| compound | symmetry | method | V/N [A^3/atom] |
|---|---|---|---|
| cubic Mn22CoB6 | Fm-3m, cubic | r²SCAN | 11.1 |